{"compound": "diffusion of copper in bulk ruthenium", "method": "r²SCAN", "remark": "this method missed its lab check", "migration energy of the Cu–vacancy pair on Ru sites [eV]": 2.12}
{"compound": "Cu diffusion along the coincidence interface of Ru(0001) with two sheets of graphene", "system": "commensurate 13:16 surface cells, θ = 13.9°, ε(graphene) = -1%, -1%", "method": "r²SCAN+rVV10", "remark": "the same calculation in r2SCAN missed its lab check; an idealized interface", "migration energy of the Cu–vacancy pair on Ru sites along [2-1-10] [eV]": 2.12, "migration energy of the Cu–vacancy pair on Ru sites along [01-10] [eV]": 2.12}